1. IrMnCoSi (F-43m): vdW-DF-cx enthalpy of formation -0.41 eV/atom
2. monoclinic Al₂Bi₅LaO₁₂ (Cm): PBE (remark: doubtful: it includes the strain energy of another functional's geometry) enthalpy of formation -1.87 eV/atom